Computed values

low-density non-crystalline InGaZnO4 (mass density 5.53 g/cm³), O atom (bonded to 3 In and 1 Zn; 3.04 Å from the defect) at an O vacancy holding two H (charge 0; as two H on metals; the missing O was bonded to 2 In and 1 Zn; nearest metals In at 2.0 Å, Zn at 2.1 Å, In at 2.1 Å, Zn at 3.6 Å and Zn at 3.6 Å) by r2SCAN (remark: not checked against measurements; a learned potential made the glass; with the core hole its sign may differ) => initial-state chemical shift of the O 1s binding energy from its mean in the defect-free film -0.02 eV, initial-state O 1s core-level binding energy shift relative to the same atom in the defect-free structure 0.18 eV